Crystal & Space group & System & Functional & Remark & Result \\
\hline
rutile O2Ti & - & substitutional Os on the Ti site (Os(Ti)), total magnetization (μB): 2 for q = +2, 3 for q = +1 & HSE06 & depends on the cell's size; such energies were too low in their lab check & vertical emission energy for radiative electron capture at charge state +2 1.24 eV; vertical absorption energy for exciting an electron from the defect at charge +1 to the conduction band 2.93 eV \\
the gas-phase ligand exchange HfH2I2 + SiH4 → HfH3I + SiH3I & - & - & collision-limit rate theory on ωB97M-V//ωB97X-D3(BJ) & not checked against measurements; no saddle was found, and the real rate may be far lower; a second search found a slower path, over a saddle & log10 of the upper-bound bimolecular rate constant in cm³/(molecule·s) at 100 °C (high-pressure limit) -26.1; log10 of the upper-bound bimolecular rate constant in cm³/(molecule·s) at 200 °C (high-pressure limit) -22.3; log10 of the upper-bound bimolecular rate constant in cm³/(molecule·s) at 300 °C (high-pressure limit) -19.9; log10 of the upper-bound bimolecular rate constant in cm³/(molecule·s) at 400 °C (high-pressure limit) -18.1 \\
low quartz (O2Si) & - & Li-Sn pair (Li(i)–Sn(Si)), charge 0, spin 1/2, about C1 symmetry, nucleus: O with 2 Si at 1.61 Å, 3.24 Å from the atom with the most spin & r2SCAN on HSE06 geometries & in a test radical the isotropic part was over 25% off the all-electron value & isotropic ¹⁷O HFCC -36.1 MHz; uniaxial hyperfine constant b of the oxygen-17 nucleus (A∥ = a + 2b) -3.87 MHz \\
reaction Ru(CH2CHCHCH2)(PhEt)* → Ru(CH2CHCHCH)(PhEt)* + H* on Ru(10-15) precovered with 11.8 H per nm² & - & 1.69 nm² cell, PhEt: ethylbenzene & rev-vdW-DF2 & the barrier may be too low, as DFT didn't follow the whole path & breaking C-H bond distance at the TS 1.52 Å; imaginary frequency of the transition state (magnitude, rigid slab) 817 cm⁻¹; Bader charge on the adsorbate in the transition state (net) -0.32 e; ZPVE correction to the forward barrier height -0.10 eV \\
GeH4 + CH3C(O)OH → GeH3OC(CH3)(O) + H2 (gas-phase protonolysis) & - & - & CCSD(T)//ωB97X-D3(BJ) & - & enthalpy of reaction at 298 K -25.1 kJ mol⁻¹ \\
O vacancy near the a-Al2O3/ZnO(11-20) interface & - & in the ZnO, 0.5 Å away from interface 1, site bonded to 1 aluminum and 3 zinc atoms & HSE06 & one site in one model; a metastable level; this method missed its lab check; includes rebonding & vertical trap level above EV of ZnO, charge state +1 → 0 3.04 eV; lattice relaxation energy following the vertical +1 → 0 transition 1.11 eV; vertical trap level above EV of ZnO, charge state 0 → +1 0.60 eV; lattice relaxation energy following the vertical 0 → +1 transition 1.33 eV; mass-weighted distortion ΔQ (+1/0) 5.7 amu^½ Å \\
unsupported 8-cation-layer HfO2 (101) slab cleaved from the centrosymmetric orthorhombic Pbcn phase & - & hkl in the 4.9 × 5.7 × 5.2 Å cell setting, 2 H2O/41 Å² adsorbed on each face & r2SCAN+rVV10 & not checked against measurements & surface stress fxx (x along the 5.71 Å cell edge, tensile > 0) 2.45 N/m; surface stress σs perpendicular to the 5.71 Å cell vector (negative if compressive) 1.02 N/m; unsigned shear surface stress along the cell's 5.71 Å side 1.14 N/m \\
Ge–Si oxidation by ClO⁻(aq) in SiGe modeled as the GeH(OH)2-SiH3 cluster & - & extra explicit H2O: 3, etchant: 1 mol/L, reaction type: multistep oxidation & PBE0-D3(BJ)/SMD//B3LYP-D4 & this method missed its lab check; only the oxidant's O transfer was searched, and its Cl transfer may be much faster; ωB97M-V's barriers for Ge and SiGe are far above those from measured etch rates & maximum Gibbs energy rise from the reactants or any minimum to a later transition state at 25 °C 38.5 kJ mol⁻¹; log10(k_Eyring/s⁻¹) per bond at 25 °C with 1 mol/L etchant 6.0 \\
wurtzite ZnO & P63mc & Cu on Zn's site next to Mg on Zn's site, charge +1, spin 1, about C1 symmetry, nucleus: O with 1 Cu at 1.90 Å and 3 Zn at 2.04 to 2.05 Å, 1.9 Å from the atom with the most spin & DD-PBE0 on HSE06 geometries & - & isotropic ¹⁷O HFCC -22.6 MHz; uniaxial hyperfine constant b of the oxygen-17 nucleus (A∥ = a + 2b) -20.8 MHz; ¹⁷O quadrupolar coupling constant CQ -5.42 MHz; net unpaired spin inside the atomic Voronoi polyhedron 0.271 electrons \\
H atom in an interstitial position near the boundary between orthorhombic Hf0.5Zr0.5O2(100) and amorphous Al2O3 & - & site in a-Al2O3 at 0.1 Å from interface no. 1, bound to 1 O in the +1 state and to 2 Al in the -1 state & HSE06 & one site in one model; a metastable level; the H stays a proton, with its electrons on the stack's own atoms; this method missed its lab check & position of the +1/0 level above the valence-band top of orthorhombic Hf0.5Zr0.5O2 5.13 eV; adiabatic (+1/0) trap level below the orthorhombic Hf0.5Zr0.5O2 conduction band 0.43 eV; defect level (+1/0) above EV of a-Al2O3 4.80 eV; EC − Et (+1/0, a-Al2O3) 0.64 eV \\
cubic AlIr & Pm-3m, No. 221 & substitutional Si on the Al site (Si(Al)) & RPBE on r2SCAN geometries & not checked against measurements & defect formation energy of dissolved Si, chemical potentials fixed by bulk Si and bulk Al 1.41 eV \\
amorphous CaMgSi2O6 & - & reaction Si-O + NH3 → Si-NH2 + H-O of one molecule with one Si-O bond, at one 1.65 Å bond picked for a low product, with the attacked Si bonded to 4 O, and the leaving O to 1 Si and 2 Mg at angles of 113° and 125° to the bond, with the molecule beside it, before it reacts & r2SCAN+rVV10 & a learned potential made the glass; other bonds change too & distance of the departing oxygen atom from the attacked silicon atom 1.65 Å; distance between the attacked Si and the N of the molecule 4.40 Å; distance between the N of the molecule and the transferred H 1.01 Å; distance between the leaving O and the transferred H 5.29 Å \\
gas-phase dissociative electron attachment e⁻ + B(CH2SiMe3)Cl2 → B(CH2SiMe3)Cl + Cl⁻ & - & - & CCSD(T)//ωB97X-D3(BJ) & not checked against measurements & Eth (thermochemical, 0 K) 1.68 eV \\
clean Ir(111) & - & ordered monolayer of the thiol C11H22S (R-SH → RS* + ½ H2, R = undec-10-enyl), molecular coverage 4.49 nm⁻², 2 per periodic cell & BEEF-vdW on rev-vdW-DF2 geometries & this kind of calculation missed its lab check; such changes were mostly too negative & work function shift relative to the uncoated surface -1.63 eV \\
amorphous In-Ga mixed oxide with a molar In-to-Ga ratio of 3:1 & - & O atom (bonded to 3 In and 1 Ga; 3.40 Å from the defect) at interstitial H (charge -1; as H on metal; nearest metals In at 1.8 Å, In at 1.9 Å, Ga at 2.8 Å, In at 3.1 Å and In at 3.4 Å) & r²SCAN & such values missed their lab check; a learned potential made the glass; usually not the lowest form at this charge & ¹⁷O quadrupolar coupling constant C_Q -2.41 MHz; η (EFG) 0.07 \\
Si0.5Ge0.5(100) with OH on the Si atom and H on the Ge atom of every dimer, alternating sides along the row & - & band of the antisymmetric C-H stretch of CH3 bonded to Si (6 modes per cell) at the reacting site after the step O-H* + SiMe3(NMe2) → O-SiMe3* + HNMe2, cell area 1.2 nm² & PBEsol & one random arrangement of the alloy; the product may have lower forms & intensity-weighted mean harmonic frequency 3032 cm⁻¹ \\
single In adatom at a densely packed step edge of Rh(100) & - & - & PBEsol & the same calculation in r2SCAN+rVV10 missed its lab check on metal adatoms & adatom binding energy at the foot of the step, relative to the free atom (negative if bound) -4.693 eV \\
Ti(NH2)2Cl2 + NH3 → Ti(NH2)3Cl + HCl (gas-phase protonolysis) & - & - & ωB97X-D3(BJ) & - & ΔS_rxn at 298 K and 1 bar -10.2 J/(mol K); zero-point energy correction to the reaction enthalpy -9.4 kJ mol⁻¹ \\
β-Si3N4(10-10) with 4.5 NH2/nm² and 4.5 NH/nm² & - & band of the antisymmetric C-H stretch of CH3 bonded to Si (6 modes per cell) at the reacting site after the step N-H* + SiMe3(NMe2) → N-SiMe3* + HNMe2, cell area 1.3 nm² & rev-vdW-DF2 & such values missed their lab check in r2SCAN+rVV10; the product may have lower forms & intensity-weighted mean harmonic frequency 3004 cm⁻¹ \\
surface dissociation step SiHI2* + * → SiHI* + I* on Co/Si-terminated CoSi2(110) & - & - & RPBE//rev-vdW-DF2 & not checked against measurements & reaction energy E_rxn, non-interacting separate adsorbates -0.13 eV \\
amorphous 1:3:6 indium-gallium-zinc oxide & - & Zn atom (bonded to 4 O; 3.55 Å from the defect) at an O vacancy (charge 0; the missing O was bonded to 2 Ga and 2 Zn; nearest metals Ga at 1.5 Å, Zn at 1.6 Å, Zn at 2.3 Å, Ga at 2.7 Å and Ga at 3.5 Å) & r²SCAN & such values missed their lab check; a learned potential made the glass; the sign means little, as η is near 1 & nuclear quadrupole coupling constant C_Q of ⁶⁷Zn -15.8 MHz; η (EFG) 0.90 \\
interstitial hydrogen in amorphous SnO2 & - & mean value over samples & r²SCAN & a learned potential made the glass; the activation energy is too high, to judge by measurements on In-Ga-Zn oxides & migration energy for long-range transport measured from the global-minimum site, charge state +1 1.31 eV \\
α-Al2O3 & R-3c, No. 167 & La-Ge pair (La(Al)–Ge(Al)), charge +2, spin 1/2, about C1 symmetry, nucleus: Al with 6 O at 1.78 to 2.03 Å, 1.99 Å from the atom with the most spin & DD-PBE0 on HSE06 geometries & the isotropic part lacks core polarization & isotropic component of the aluminum-27 hyperfine interaction -13.8 MHz; ²⁷Al dipolar hyperfine coupling b (A∥ = a_iso + 2b) 0.62 MHz \\
gaseous W(CO)5(SMe2)⁺ & - & doublet, cation of: pentacarbonyl(dimethyl sulfide)tungsten & ωB97X-D3(BJ) & - & highest CO ligand spin population (Hirshfeld) 0.13; Hirshfeld spin population on the dimethyl sulfide ligand 0.09 \\
cubic CHf & Fm-3m, No. 225 & Os solute, rich limits from the elemental reference phases or the onset of spontaneous vacancy formation, neglecting secondary compound phases & r²SCAN & this method missed its lab check & equilibrium Ea for C-vacancy-assisted diffusion from the ground-state site, Hf-rich 5.10 eV; equilibrium Ea for C-vacancy-assisted diffusion from the ground-state site, C-rich 9.44 eV \\
near-interface Ge dangling-bond defect backed by one Ge and two Si at SiO2 on relaxed Si0.5Ge0.5(001) & - & 0.5 Å into the Si0.5Ge0.5 from interface 2, total charge 0, reaction: Ge-H → bare Ge + H in a nearby bond & RPBE & one path at one site in one model; more than one step, with one saddle converged; the same calculation in HSE06 missed its lab check & forward reaction barrier 1.93 eV \\
amorphous Ga-Zn mixed oxide with a molar Ga-to-Zn ratio of 1:2 & - & Zn atom (bonded to 4 O; 3.94 Å from the defect) at an O vacancy (charge 0; the missing O was bonded to 3 Ga and 1 Zn; nearest metals Ga at 1.6 Å, Ga at 1.7 Å, Ga at 2.1 Å, Zn at 2.4 Å and Ga at 3.1 Å) & r²SCAN & not checked against measurements; a learned potential made the glass; with the core hole its sign may differ & initial-state contribution to the Zn 1s binding energy shift from the average over Zn atoms in the defect-free film 0.58 eV; initial-state chemical shift of the Zn 1s XPS binding energy from the same atom's defect-free value -0.08 eV \\
amorphous 3:2:1 indium-gallium-zinc oxide & - & In atom (bonded to 6 O; 3.22 Å from the defect) at an O vacancy holding one H (charge -1; as H on metal; the missing O was bonded to 2 In and 1 Ga; nearest metals Ga at 1.7 Å, In at 1.8 Å, In at 2.2 Å, Ga at 3.1 Å and Ga at 3.4 Å) & LAK on r2SCAN geometries & such values missed their lab check, which had only other elements; a learned potential made the glass; it may ionize in a larger cell; metals trap two of the electrons, and in HSE06 such forms are almost never as stable as charge +1 & quadrupole coupling constant C_Q of ¹¹⁵In -239 MHz \\
a (001) superlattice of perovskite CaTiO3 and CaZrO3 & - & 1 and 1 cation planes in turn, stress-free, space group P21, pseudocubic axes a ≤ b & r2SCAN+rVV10 & not checked against measurements; the cell is polar, so this may be a frozen ferroelectric's response & polarization P from ionic displacements and formal charges 6.5 μC cm⁻² \\
fourth intermediate in the aqueous cleavage of the Zr-O bond of Zr(OH)3-OZr(OH)3 (a cluster model of ZrO2) by H3PO4 & - & no further explicit waters, etchant at 1 mol/L, a path on which the metal first binds the new group; at this point: with the bond whole and a new group other than water on the metal & B3LYP-D4/C-PCM & - & internuclear distance of the scissile Zr–O bond to the leaving group 2.131 Å \\
zircon-type HfO4Si & - & substitutional Ge on the Hf site (Ge(Hf)), charge +1, spin 1/2, about C1 symmetry, nucleus: O with 1 Si at 1.57 Å and 1 Hf at 2.08 Å, 2.56 Å from the atom with the most spin & DD-PBE0 on HSE06 geometries & - & isotropic ¹⁷O HFCC -10.4 MHz; uniaxial hyperfine constant b of the oxygen-17 nucleus (A∥ = a + 2b) -12.5 MHz; net unpaired spin inside the atomic Voronoi polyhedron 0.071 electrons \\
amorphous In-Ga mixed oxide with a molar In-to-Ga ratio of 1:2 & - & O atom (bonded to 3 Ga at 1.85 to 1.94 Å), quenched, defect-free, sample ID 3 & r²SCAN & such values missed their lab check; a learned potential made the glass & ¹⁷O quadrupolar coupling constant C_Q 6.59 MHz; η (EFG) 0.36 \\